First-principles data

We ran HSE06 hybrid DFT on tetragonal Ta4CoSi [P4/mcc] and found that its density of states within about 0.4 eV of the Fermi energy is 0.524 states/eV per atom.

We ran GAM on cubic MgZrZn2 (110) [Fm-3m] (film 6.9 angstroms in thickness) and found that its work function φ is 4.28 eV.

When chlorine-site bromine in a sheet of ScOCl (1-in-8 replacement) is calculated with PET-OMat-S+D3(BJ) (machine-learned potential), the substitution energy E_sub is 0.53 eV.

When tetragonal AlZrTaO6 (100) [P4_2nm] (film 9.3 angstroms in thickness) is calculated with HSE06 hybrid DFT, the E_vac − E_VBM is 8.80 eV.

We ran GGA-PBEsol on lanthanum-site tantalum in rhombohedral perovskite LaGaO3 (1-in-8 replacement) and found that its net spin magnetisation per cell is 1.926 Bohr magnetons.

When the (110) surface of V2TaNb2C5 [C2/m] (11.6 Å film) is calculated with HSE06 hybrid DFT, the density of states within about 0.2 eV of the Fermi energy is 0.283 states/eV per atom.

We ran GGA-PBEsol on tetragonal SrCuZnGe2 (100) [P4/nmm] (film 6.4 angstroms in thickness) (remark: doubtful) and found that its density of states within about 0.2 eV of the Fermi energy is 0.459 states/eV per atom.

When neutral antisite ruthenium on the platinum sublattice in tetragonal RuPt [P4/nmm] (cell size N_atoms = 36) is calculated with r2SCAN meta-GGA, the average nearest-neighbor outward relaxation at the defect site is -0.032 Å and the greatest distance moved by any host atom is 0.054 Å.

When P substituting for O (site 2 of 2) in Pb3O4 [P42/mbc] (1 in 16) is calculated with MACE-MPA-0 (machine-learned potential), the substitution energy E_sub is 4.10 eV.

We ran mBEEF on tetragonal V5Cr4 (110) [I4/mmm] (film 18.4 angstroms in thickness) and found that its density of states within about 0.2 eV of the Fermi energy is 0.974 states/eV per atom.

When zinc-site indium in tetragonal BaSr4Zn [P4/mmm] (1-in-4 replacement) is calculated with r²SCAN+SOC (remark: doubtful: it includes the strain energy of another functional's geometry), the substitution energy E_sub is -0.83 eV.

We ran HSE06 hybrid DFT on silicon-site tin (site 2 of 2) in monoclinic Ge4Si [Cm] (1-in-6 replacement) and found that its substitution energy E_sub is 0.24 eV.